Calculated properties

With r2SCAN+rVV10, we obtain for Li2MgF4 (space group Fd-3m) a net spin moment of 0.00 Bohr magnetons per atom.